First-principles data

HSE06 hybrid DFT predicts that CsRbAu2O2 (Immm, No. 71) has a Cs–neighbour distance averaged over the 4 closest atoms of 3.045 Å.